Simulation summary

InS$_{3}$Sb (R3c, No. 161)
functional: r²SCAN
formation energy from the elements: -0.50 eV per atom

Al2B (P-3m1)
functional: SCAN+rVV10
formation energy from the elements: -0.01 eV per atom